Calculated properties

Task: estimate the PW6B95-D3(BJ)//ωB97X-D3(BJ) result for the post-reaction complex of the gas-phase protolysis Sb(N(CH₃)₂)3 + HCl → Sb(N(CH₃)₂)2Cl + HN(CH₃)₂ (S = 0) (remark: not checked against measurements).
Answer: ΔH_298 with respect to the isolated reactants -117.6 kJ/mol